Calculated properties

- the (11-25)[1-100] symmetric tilt grain boundary in hcp Zr: DFT (r2SCAN) (remark: r2SCAN puts another bulk phase lower; may depend on the cell's size; the boundary is a wide layer) largest interstitial void radius, measured to the nearest nucleus 2.31 Å
- (60-61) twin boundary in WC-type TaN: DFT (r2SCAN) (remark: a lower structure may exist) largest interstitial void radius, measured to the nearest nucleus 2.15 Å
- (30-31) symmetric tilt boundary about the [1-210] axis in hexagonal close-packed Hf: DFT (r2SCAN) largest interstitial void radius, measured to the nearest nucleus 2.44 Å